r2SCAN+SOC predicts that a (10-10) slab of TiPd2In intermetallic (P6_3/mmc) (film 11.4 angstroms in thickness) has a density of states within about 0.2 eV of the Fermi level of 0.659 states/eV per atom.